Relaxed structures from a DFT study of interstitial Cu at the threading edge (a-type) dislocation in GaN (P63mc)

They can include metastable forms and reference structures, such as a clean host or a free molecule. Learned potentials proposed many of the starting structures, and made any amorphous part.

The defect in the dipole's cell (CuGa340N340, charge +1), relaxed in r2SCAN:
681
Lattice="27.1075 0 -0.0001 1.6682 27.6389 -0.0003 0 0 10.3674" pbc="T T T"
Ga 16.168 0.231 0.001
Ga 19.534 0.193 0.004
Ga 22.949 0.323 0.003
Ga 12.752 0.445 0.003
Ga 26.332 0.461 0
Ga 2.608 0.615 -0.001
Ga 5.984 0.722 0
Ga 9.346 0.657 0.001
Ga 11.137 3.225 -0.001
Ga 14.916 8.489 -0.001
Ga 16.537 11.222 -0.001
Ga 21.002 19.184 0.037
Ga 23.878 19.776 0.008
Ga 26.91 19.965 0.002
Ga 2.895 20.102 0
Ga 12.249 20.064 0.001
Ga 6.022 20.17 -0.001
Ga 9.149 20.158 0
Ga 21.936 22.605 0.021
Ga 10.846 22.871 -0.001
Ga 19.496 25.059 0.014
Ga 16.018 25.306 0.008
Ga 23.045 25.262 0.013
Ga 26.424 25.381 0.002
Ga 2.666 25.522 0
Ga 12.624 25.519 0.002
Ga 5.993 25.624 -0.001
Ga 9.298 25.628 0
N 18.019 8.397 1.946
N 21.154 8.387 1.945
N 14.915 8.501 1.945
N 24.29 8.467 1.944
N 27.393 8.63 1.939
N 11.886 8.705 1.94
N 3.292 8.854 1.925
N 9.049 9.104 1.898
N 6.108 9.223 1.88
N 16.548 11.238 1.938
N 19.601 11.159 1.938
N 22.668 11.202 1.937
N 13.552 11.445 1.937
N 25.706 11.36 1.937
N 1.593 11.585 1.932
N 10.624 11.748 1.924
N 4.533 11.856 1.916
N 7.598 11.923 1.915
N 21.119 13.93 1.929
N 18.083 13.953 1.929
N 24.13 14.085 1.933
N 15.105 14.181 1.935
N 27.11 14.327 1.936
N 2.988 14.549 1.93
N 12.147 14.451 1.934
N 9.123 14.625 1.93
N 6.044 14.655 1.928
N 19.581 16.625 1.914
N 22.582 16.777 1.925
N 16.636 16.891 1.931
N 25.531 17.071 1.939
N 13.68 17.18 1.939
N 1.431 17.268 1.938
N 4.49 17.39 1.937
N 7.579 17.419 1.937
N 10.654 17.351 1.938
N 20.978 19.299 1.884
N 18.187 19.544 1.91
N 23.873 19.807 1.944
N 15.282 19.905 1.94
N 26.909 19.982 1.943
N 2.893 20.108 1.943
N 12.244 20.077 1.943
N 6.02 20.173 1.944
N 9.147 20.164 1.944
N 17.31 22.509 1.949
N 21.909 22.615 1.919
N 25.042 22.627 1.949
N 16.177 0.198 1.972
N 19.537 0.159 1.972
N 22.948 0.29 1.964
N 12.759 0.41 1.969
N 26.331 0.427 1.96
N 2.606 0.583 1.962
N 9.349 0.633 1.97
N 5.986 0.7 1.968
N 17.875 2.892 1.963
N 21.194 2.899 1.962
N 14.544 2.982 1.965
N 24.551 3.01 1.958
N 0.816 3.151 1.958
N 11.141 3.192 1.968
N 4.227 3.326 1.964
N 7.683 3.442 1.979
N 19.547 5.616 1.955
N 16.288 5.659 1.958
N 22.811 5.654 1.954
N 12.993 5.79 1.963
N 26.106 5.771 1.953
N 2.329 5.937 1.956
N 9.597 6.061 1.973
N 5.751 6.211 1.966
Cu 20.957 21.099 2.006
N 14.061 22.736 1.953
N 28.263 22.766 1.951
N 4.389 22.871 1.952
N 7.617 22.909 1.953
N 10.84 22.864 1.953
N 19.523 25.019 1.99
N 23.035 25.227 1.974
N 16.024 25.273 1.974
N 26.423 25.352 1.961
N 2.665 25.496 1.958
N 12.626 25.497 1.965
N 5.991 25.604 1.96
N 9.298 25.609 1.962
Ga 19.531 2.02 2.593
Ga 16.194 2.06 2.593
Ga 22.901 2.126 2.592
Ga 12.801 2.256 2.596
Ga 26.272 2.259 2.591
Ga 2.558 2.422 2.593
Ga 9.373 2.489 2.599
Ga 5.971 2.559 2.596
Ga 17.906 4.738 2.591
Ga 21.185 4.745 2.59
Ga 14.611 4.828 2.592
Ga 24.488 4.844 2.589
Ga 0.707 4.982 2.588
Ga 11.243 5.029 2.598
Ga 4.108 5.165 2.591
Ga 7.724 5.3 2.635
Ga 16.429 7.498 2.593
Ga 19.581 7.455 2.591
Ga 22.746 7.493 2.59
Ga 13.319 7.619 2.594
Ga 25.9 7.602 2.589
Ga 1.889 7.75 2.588
Ga 10.289 7.833 2.597
Ga 4.873 7.956 2.586
Ga 18.05 10.228 2.591
Ga 21.145 10.217 2.591
Ga 14.986 10.336 2.592
Ga 24.234 10.3 2.59
Ga 11.984 10.547 2.589
Ga 27.279 10.464 2.588
Ga 3.161 10.683 2.583
Ga 9.066 10.908 2.588
Ga 6.078 10.997 2.582
Ga 19.594 12.975 2.589
Ga 22.665 13.02 2.589
Ga 16.533 13.059 2.59
Ga 25.692 13.189 2.587
Ga 13.543 13.282 2.587
Ga 1.568 13.419 2.584
Ga 10.588 13.565 2.588
Ga 4.543 13.657 2.586
Ga 7.577 13.719 2.587
Ga 21.117 15.729 2.587
Ga 18.039 15.751 2.588
Ga 24.141 15.9 2.587
Ga 15.071 16.009 2.589
Ga 27.103 16.163 2.587
Ga 12.116 16.279 2.589
Ga 2.996 16.368 2.588
Ga 9.099 16.44 2.589
Ga 6.042 16.469 2.588
Ga 19.523 18.385 2.601
Ga 22.561 18.575 2.596
Ga 16.619 18.703 2.593
Ga 25.468 18.906 2.59
Ga 13.703 19.015 2.592
Ga 1.389 19.096 2.59
Ga 4.475 19.215 2.589
Ga 7.581 19.244 2.589
Ga 10.67 19.178 2.591
Ga 23.536 21.626 2.602
Ga 15.57 21.721 2.595
Ga 26.707 21.803 2.587
Ga 2.805 21.936 2.587
Ga 12.404 21.902 2.589
Ga 6.012 22.003 2.588
Ga 9.212 21.993 2.588
Ga 17.674 24.319 2.606
Ga 21.346 24.318 2.609
Ga 24.785 24.453 2.588
Ga 14.256 24.562 2.593
Ga 28.142 24.592 2.589
Ga 4.353 24.705 2.589
Ga 7.642 24.744 2.589
Ga 10.929 24.698 2.591
Ga 19.515 26.923 2.595
Ga 16.086 27.119 2.596
Ga 22.951 27.056 2.594
Ga 26.346 27.184 2.592
Ga 2.619 27.329 2.591
Ga 12.674 27.339 2.594
Ga 5.985 27.447 2.591
Ga 9.319 27.455 2.592
Ga 7.542 8.408 2.715
Ga 18.498 21.239 2.703
N 17.909 4.75 4.549
N 21.186 4.759 4.547
N 24.482 4.862 4.544
N 0.696 5.002 4.545
N 16.436 7.495 4.538
N 19.583 7.457 4.538
N 22.743 7.496 4.536
N 13.333 7.61 4.534
N 25.887 7.6 4.532
N 1.862 7.738 4.524
N 10.312 7.809 4.526
N 4.829 7.928 4.511
N 7.527 8.119 4.517
N 18.047 10.222 4.532
N 21.146 10.214 4.532
N 14.979 10.322 4.532
N 24.236 10.292 4.53
N 27.281 10.449 4.527
N 11.972 10.526 4.529
N 3.163 10.666 4.52
N 9.045 10.858 4.509
N 6.086 10.96 4.496
N 16.522 13.049 4.527
N 19.591 12.971 4.526
N 22.672 13.013 4.526
N 25.702 13.175 4.526
N 13.526 13.261 4.528
N 1.579 13.4 4.525
N 10.568 13.538 4.521
N 4.554 13.637 4.516
N 7.572 13.697 4.515
N 21.122 15.724 4.517
N 18.037 15.754 4.518
N 24.148 15.893 4.522
N 15.063 15.994 4.527
N 27.109 16.145 4.529
N 12.104 16.258 4.529
N 3.003 16.352 4.527
N 9.092 16.424 4.526
N 6.044 16.455 4.525
N 19.571 18.408 4.5
N 22.547 18.583 4.508
N 16.659 18.702 4.521
N 25.452 18.892 4.531
N 13.716 18.998 4.535
N 1.383 19.086 4.535
N 4.473 19.208 4.534
N 7.581 19.237 4.534
N 10.673 19.167 4.535
N 18.741 21.312 4.544
N 23.426 21.596 4.548
N 26.666 21.799 4.548
N 2.79 21.939 4.545
N 12.422 21.902 4.547
N 6.01 22.007 4.544
N 9.218 21.996 4.545
N 19.534 2.034 4.557
N 16.194 2.079 4.559
N 22.896 2.145 4.552
N 12.8 2.285 4.56
N 26.266 2.285 4.55
N 2.555 2.45 4.555
N 9.371 2.511 4.567
N 5.972 2.579 4.565
N 14.616 4.845 4.552
N 11.245 5.055 4.56
N 4.101 5.189 4.554
N 7.708 5.312 4.589
N 15.626 21.721 4.554
N 17.688 24.342 4.574
N 21.327 24.262 4.566
N 24.766 24.451 4.557
N 14.266 24.577 4.56
N 28.13 24.607 4.551
N 4.35 24.72 4.55
N 10.934 24.712 4.554
N 7.644 24.758 4.551
N 19.52 26.928 4.57
N 16.086 27.148 4.563
N 22.938 27.063 4.559
N 26.337 27.205 4.554
N 2.615 27.354 4.553
N 12.675 27.364 4.561
N 5.985 27.469 4.556
N 9.319 27.475 4.558
Ga 16.168 0.231 5.188
Ga 19.535 0.19 5.188
Ga 22.947 0.319 5.189
Ga 12.752 0.445 5.187
Ga 26.332 0.461 5.185
Ga 2.608 0.615 5.183
Ga 5.984 0.722 5.183
Ga 9.345 0.657 5.185
Ga 17.875 2.914 5.183
Ga 21.196 2.926 5.182
Ga 14.54 3.011 5.183
Ga 24.551 3.038 5.181
Ga 0.815 3.182 5.179
Ga 11.137 3.225 5.183
Ga 4.227 3.363 5.178
Ga 7.68 3.454 5.182
Ga 19.549 5.627 5.179
Ga 16.292 5.669 5.179
Ga 22.811 5.668 5.177
Ga 12.997 5.802 5.176
Ga 26.101 5.784 5.174
Ga 2.322 5.949 5.166
Ga 9.591 6.079 5.17
Ga 5.764 6.255 5.16
Ga 18.02 8.392 5.182
Ga 21.155 8.384 5.18
Ga 14.916 8.489 5.183
Ga 24.29 8.461 5.178
Ga 27.386 8.615 5.177
Ga 11.888 8.684 5.182
Ga 3.28 8.831 5.173
Ga 9.007 9.046 5.167
Ga 6.122 9.171 5.153
Ga 19.599 11.147 5.182
Ga 16.538 11.224 5.183
Ga 22.673 11.188 5.181
Ga 25.715 11.34 5.179
Ga 13.537 11.422 5.18
Ga 1.601 11.561 5.175
Ga 10.598 11.716 5.175
Ga 4.547 11.828 5.171
Ga 7.591 11.897 5.172
Ga 18.072 13.942 5.185
Ga 21.122 13.913 5.183
Ga 24.144 14.063 5.182
Ga 15.084 14.159 5.181
Ga 27.127 14.301 5.178
Ga 12.123 14.425 5.179
Ga 3.005 14.526 5.178
Ga 6.048 14.638 5.177
Ga 9.11 14.605 5.178
Ga 19.581 16.615 5.189
Ga 22.592 16.744 5.189
Ga 16.622 16.88 5.182
Ga 25.548 17.045 5.183
Ga 1.445 17.248 5.183
Ga 13.663 17.155 5.182
Ga 10.644 17.334 5.182
Ga 4.497 17.377 5.181
Ga 7.577 17.407 5.181
Ga 18.226 19.587 5.174
Ga 23.877 19.774 5.2
Ga 15.299 19.884 5.185
Ga 26.907 19.964 5.188
Ga 2.894 20.102 5.184
Ga 12.251 20.064 5.185
Ga 6.021 20.169 5.183
Ga 9.149 20.158 5.184
Ga 17.379 22.5 5.181
Ga 25.015 22.63 5.205
Ga 14.08 22.738 5.182
Ga 28.252 22.775 5.186
Ga 4.388 22.882 5.183
Ga 7.619 22.917 5.183
Ga 10.845 22.87 5.183
Ga 19.495 25.057 5.205
Ga 23.04 25.247 5.204
Ga 16.017 25.307 5.192
Ga 26.422 25.379 5.188
Ga 2.666 25.522 5.184
Ga 12.624 25.52 5.186
Ga 5.993 25.624 5.183
Ga 9.298 25.628 5.184
Ga 21.007 19.238 5.329
Ga 21.897 22.571 5.303
N 22.943 0.283 7.149
N 26.328 0.424 7.144
N 2.605 0.582 7.146
N 17.875 2.891 7.146
N 21.193 2.898 7.145
N 14.545 2.981 7.149
N 24.55 3.008 7.142
N 0.815 3.15 7.142
N 4.227 3.326 7.148
N 19.547 5.616 7.139
N 16.288 5.659 7.141
N 22.81 5.654 7.138
N 12.993 5.79 7.146
N 26.105 5.771 7.137
N 2.328 5.937 7.14
N 5.751 6.211 7.15
N 18.019 8.398 7.13
N 21.154 8.388 7.129
N 14.915 8.503 7.129
N 24.29 8.468 7.127
N 27.392 8.63 7.123
N 11.886 8.705 7.123
N 3.292 8.853 7.109
N 9.049 9.104 7.082
N 6.108 9.223 7.064
N 16.55 11.242 7.122
N 19.601 11.162 7.122
N 22.667 11.204 7.121
N 13.552 11.446 7.121
N 25.706 11.361 7.121
N 1.593 11.584 7.116
N 10.624 11.748 7.108
N 4.533 11.855 7.099
N 7.598 11.923 7.099
N 21.119 13.938 7.114
N 18.087 13.967 7.115
N 24.129 14.09 7.118
N 15.106 14.183 7.119
N 27.111 14.327 7.12
N 2.989 14.548 7.114
N 12.147 14.452 7.118
N 9.124 14.625 7.114
N 6.045 14.655 7.112
N 19.592 16.656 7.101
N 22.581 16.792 7.112
N 16.639 16.897 7.115
N 25.535 17.071 7.123
N 13.682 17.18 7.123
N 1.433 17.268 7.122
N 4.491 17.39 7.121
N 7.58 17.419 7.121
N 10.656 17.351 7.122
N 21.009 19.51 7.124
N 18.199 19.561 7.09
N 23.894 19.803 7.122
N 15.292 19.902 7.125
N 26.912 19.978 7.127
N 2.894 20.107 7.127
N 12.249 20.076 7.127
N 6.021 20.173 7.127
N 9.149 20.163 7.128
N 17.337 22.504 7.139
N 21.791 22.468 7.13
N 25.003 22.604 7.149
N 14.07 22.734 7.138
N 28.252 22.761 7.137
N 4.386 22.87 7.136
N 7.617 22.908 7.136
N 10.842 22.863 7.138
N 26.416 25.344 7.146
N 2.662 25.493 7.142
N 12.627 25.495 7.149
N 5.99 25.603 7.144
N 9.299 25.609 7.146
N 16.18 0.194 7.157
N 19.536 0.156 7.155
N 12.76 0.408 7.153
N 9.349 0.632 7.154
N 5.986 0.7 7.152
N 11.141 3.191 7.152
N 7.683 3.442 7.162
N 9.597 6.06 7.157
N 19.519 25.009 7.174
N 23.028 25.207 7.158
N 16.026 25.269 7.158
Ga 19.602 18.455 7.74
Ga 22.527 18.625 7.743
Ga 23.402 21.599 7.735
Ga 19.531 2.016 7.776
Ga 16.195 2.057 7.777
Ga 22.899 2.121 7.775
Ga 12.802 2.255 7.779
Ga 26.27 2.257 7.775
Ga 2.557 2.421 7.776
Ga 9.374 2.489 7.782
Ga 5.971 2.559 7.78
Ga 17.906 4.737 7.775
Ga 21.185 4.744 7.773
Ga 14.612 4.827 7.775
Ga 24.487 4.843 7.772
Ga 0.706 4.981 7.771
Ga 11.244 5.029 7.782
Ga 4.108 5.164 7.775
Ga 7.724 5.3 7.819
Ga 16.43 7.498 7.776
Ga 19.581 7.456 7.775
Ga 22.746 7.494 7.773
Ga 13.319 7.62 7.778
Ga 25.9 7.602 7.773
Ga 1.889 7.75 7.772
Ga 10.289 7.833 7.78
Ga 4.873 7.956 7.77
Ga 18.051 10.23 7.775
Ga 21.145 10.219 7.774
Ga 14.987 10.339 7.775
Ga 24.233 10.301 7.773
Ga 11.985 10.547 7.772
Ga 27.279 10.465 7.771
Ga 3.161 10.683 7.766
Ga 9.066 10.908 7.772
Ga 6.078 10.997 7.766
Ga 19.595 12.98 7.772
Ga 22.664 13.025 7.772
Ga 16.537 13.066 7.773
Ga 25.69 13.192 7.77
Ga 13.545 13.284 7.771
Ga 1.568 13.419 7.768
Ga 10.588 13.565 7.772
Ga 4.544 13.657 7.77
Ga 7.577 13.719 7.771
Ga 21.12 15.742 7.768
Ga 18.053 15.773 7.77
Ga 24.136 15.912 7.767
Ga 15.077 16.012 7.772
Ga 27.103 16.163 7.77
Ga 12.118 16.28 7.773
Ga 2.997 16.367 7.772
Ga 9.1 16.441 7.773
Ga 6.043 16.469 7.772
Ga 16.642 18.708 7.777
Ga 25.464 18.908 7.775
Ga 13.711 19.015 7.775
Ga 1.39 19.096 7.773
Ga 4.475 19.215 7.772
Ga 7.582 19.244 7.773
Ga 10.673 19.178 7.774
Ga 15.584 21.718 7.776
Ga 26.68 21.798 7.765
Ga 2.798 21.935 7.77
Ga 12.409 21.901 7.773
Ga 6.011 22.002 7.771
Ga 9.214 21.993 7.772
Ga 21.345 24.214 7.754
Ga 17.683 24.319 7.789
Ga 24.771 24.432 7.767
Ga 14.259 24.56 7.777
Ga 28.137 24.588 7.771
Ga 4.352 24.704 7.772
Ga 7.642 24.744 7.773
Ga 10.93 24.697 7.774
Ga 19.523 26.909 7.778
Ga 22.944 27.037 7.773
Ga 16.088 27.117 7.779
Ga 26.341 27.177 7.774
Ga 2.617 27.327 7.774
Ga 12.675 27.338 7.778
Ga 5.984 27.447 7.774
Ga 9.319 27.455 7.776
Ga 7.542 8.408 7.899
Ga 18.537 21.231 7.888
N 19.534 2.036 9.741
N 16.194 2.079 9.743
N 22.897 2.147 9.735
N 12.8 2.285 9.744
N 26.267 2.286 9.734
N 2.555 2.45 9.739
N 5.972 2.579 9.749
N 14.616 4.844 9.736
N 17.909 4.75 9.733
N 21.186 4.76 9.731
N 24.482 4.862 9.728
N 0.696 5.002 9.729
N 11.245 5.055 9.744
N 4.101 5.189 9.738
N 16.436 7.495 9.721
N 19.583 7.457 9.722
N 22.743 7.496 9.72
N 13.333 7.609 9.718
N 25.888 7.6 9.715
N 1.862 7.738 9.708
N 10.312 7.809 9.71
N 4.829 7.928 9.695
N 7.527 8.119 9.7
N 18.047 10.221 9.716
N 21.146 10.213 9.715
N 14.978 10.321 9.715
N 24.237 10.291 9.714
N 27.282 10.448 9.711
N 11.972 10.526 9.712
N 3.164 10.666 9.703
N 9.045 10.858 9.692
N 6.086 10.96 9.68
N 16.519 13.047 9.709
N 19.591 12.969 9.709
N 22.672 13.011 9.709
N 25.704 13.173 9.71
N 13.525 13.261 9.712
N 1.58 13.4 9.709
N 10.568 13.537 9.705
N 4.554 13.637 9.7
N 7.572 13.697 9.698
N 18.03 15.747 9.699
N 21.122 15.723 9.701
N 24.154 15.888 9.704
N 15.061 15.993 9.71
N 27.111 16.145 9.713
N 12.103 16.258 9.712
N 3.004 16.352 9.711
N 9.092 16.424 9.71
N 6.044 16.455 9.709
N 19.541 18.387 9.653
N 22.572 18.569 9.675
N 16.655 18.702 9.707
N 25.454 18.893 9.721
N 13.714 18.998 9.718
N 1.385 19.085 9.719
N 4.474 19.208 9.718
N 7.581 19.237 9.718
N 10.673 19.167 9.718
N 18.754 21.308 9.73
N 23.432 21.592 9.717
N 15.627 21.72 9.736
N 26.672 21.798 9.728
N 2.792 21.939 9.728
N 12.422 21.902 9.731
N 6.011 22.007 9.727
N 9.218 21.996 9.728
N 21.33 24.278 9.73
N 24.764 24.453 9.742
N 14.267 24.576 9.744
N 28.13 24.608 9.735
N 4.35 24.721 9.734
N 10.935 24.712 9.737
N 7.644 24.758 9.735
N 16.087 27.147 9.746
N 22.939 27.071 9.74
N 26.337 27.206 9.737
N 2.615 27.355 9.736
N 12.675 27.364 9.744
N 5.985 27.469 9.739
N 9.319 27.475 9.742
N 9.371 2.511 9.751
N 7.709 5.312 9.773
N 17.692 24.34 9.76
N 19.521 26.929 9.754
Ga 2.323 5.949 10.35
Ga 5.765 6.255 10.344
Ga 6.122 9.171 10.337
Ga 17.875 2.915 10.366
Ga 21.196 2.927 10.365
Ga 14.54 3.011 10.366
Ga 24.552 3.039 10.364
Ga 0.815 3.183 10.363
Ga 4.227 3.363 10.361
Ga 7.68 3.454 10.365
Ga 19.549 5.627 10.363
Ga 16.291 5.669 10.363
Ga 22.811 5.668 10.361
Ga 12.997 5.802 10.359
Ga 26.101 5.784 10.357
Ga 9.591 6.078 10.354
Ga 18.02 8.392 10.365
Ga 21.155 8.384 10.364
Ga 24.29 8.461 10.362
Ga 27.387 8.614 10.361
Ga 11.887 8.684 10.366
Ga 3.28 8.831 10.356
Ga 9.007 9.045 10.35
Ga 19.598 11.146 10.366
Ga 22.673 11.187 10.365
Ga 25.716 11.339 10.362
Ga 13.537 11.422 10.364
Ga 1.601 11.561 10.359
Ga 10.598 11.716 10.359
Ga 4.547 11.828 10.355
Ga 7.591 11.897 10.356
Ga 18.069 13.937 10.366
Ga 21.122 13.91 10.366
Ga 24.147 14.058 10.364
Ga 15.083 14.158 10.363
Ga 27.128 14.301 10.361
Ga 12.122 14.425 10.363
Ga 3.005 14.525 10.361
Ga 6.048 14.638 10.361
Ga 9.109 14.605 10.362
Ga 19.572 16.603 10.364
Ga 22.6 16.733 10.366
Ga 16.62 16.879 10.364
Ga 25.55 17.044 10.365
Ga 1.446 17.248 10.366
Ga 13.662 17.155 10.365
Ga 10.643 17.334 10.366
Ga 4.498 17.377 10.365
Ga 7.577 17.407 10.365
Ga 18.222 19.581 10.355
Ga 15.296 19.885 10.366
Ga 17.381 22.494 10.358
Ga 25.023 22.629 10.361
Ga 14.082 22.737 10.364
Ga 28.255 22.776 10.366
Ga 4.388 22.882 10.366
Ga 7.62 22.917 10.366
